First-principles data

At the HSE06 level, neutral interstitial Si in zirconium palladium silicide Zr2PdSi2 (space group No. 127) (periodic cell with 40 atoms) shows a density of states within about 0.4 eV of the Fermi level of 0.255 states/eV per atom.

At the rVV10 level, a freestanding sheet of GeRhTe3 (space group No. 148) (number of layers: 1) shows an ionization potential of 5.02 eV.

At the PBEsol level, the Ca-Mg-Ga compound Ca2Mg3Ga (space group No. 166) shows an elastic constant C33 of 72.37 GPa, an elastic constant C44 of 23.13 GPa and a Poisson's ratio (Hill average) of 0.235.

According to r²SCAN, PdPtLa2AsP (space group No. 8) has a density of states within about 0.4 eV of the Fermi level of 0.321 states/eV per atom and an energy of mixing from La2PtPdP2 and La2PtPdAs2 in the P-6m2 structure of -0.778 meV/atom.

At the PET-OMat-S (machine-learned potential) level, the Mg-Pd-Au-Bi compound Mg2Pd4AuBi (space group No. 166) (remark: without LO-TO splitting) shows a highest zone-center phonon frequency of 228 cm⁻¹.

At the HISS level, a neutral Ti-on-Hf antisite defect (site 3 of 5) in ordered Hf0.625Ti0.375C (space group No. 1) (periodic cell with 48 atoms) shows a density of states within about 0.4 eV of the Fermi level of 0.089 states/eV per atom.

According to PBEsol, Au3TaS4 (space group P-43m) has a hole mass (harmonic mean over directions) of 0.491 m_e, a shear modulus (Hill average) of 21.03 GPa, a Young's modulus (Hill average) of 54.04 GPa, an elastic constant C11 of 86.45 GPa, an elastic constant C12 of 19.52 GPa and an elastic constant C44 of 15.27 GPa.

At the r²SCAN level, the (100) surface of Y-Rh-Sn compound Y2RhSn (space group No. 11) (17.4-Å-thick slab) shows a mean distance to the nearest neighbour of 2.790 Å, a distance between the film's outermost nuclei of 16.16 Å and a shortest distance between two atoms of 2.729 Å.

According to HSE06, the (101) surface of niobium tungsten silicide Nb2WSi2 (space group No. 127) (9.3-Å-thick slab) has a calculated band gap of 0.00 eV.

At the HSE06 level, Ga6PSb4As (space group C2) shows a volume of 26.3 Å³ per atom.

At the r²SCAN level, the (100) surface of AgSO4 (space group I-4) (8.8 Å film) shows a surface energy of 0.22 J/m².

At the LDA (VWN) level, the Mg-Pd-In compound MgPd14In (space group No. 123) shows a density of states within about 0.4 eV of the Fermi level of 1.218 states/eV per atom.